Computed values

We ran r²SCAN+rVV10 with HSE06 band edges on P-6m2 InSe(0001) on P63/mmc MnTe(0001) and found that its hole barrier from InSe into MnTe is -0.135 eV and its electron barrier from MnTe into InSe is -0.0983 eV.

When the Ba₂SnO₄ (001)/Ge (100) heterointerface is calculated with r²SCAN+rVV10 with HSE06 band edges, the hole barrier from Ba₂SnO₄ into Ge is -4.00 eV and the electron barrier from Ge into Ba₂SnO₄ is -0.245 eV.